The recoil ejection of Cl from the surface of HfO$_2$(-111) in its monoclinic phase, terminated by 2.3 terminal and 2.3 bridging OH per square nanometre, with HCl then added at 0.8 per square nanometre (kick along the outward normal to the Cl atom, which has 1 Cl-Hf bond to the surface and is outermost, 1.31 nm² cell at 0 K) was studied in r2SCAN molecular dynamics (remark: not checked against measurements), where its outward E$_{kin}$ of Cl after escape (estimate for 6.45 eV recoil) equals 0.44 eV and its outward E$_{kin}$ of Cl after escape (estimate for 7.993 eV recoil) equals 1.97 eV.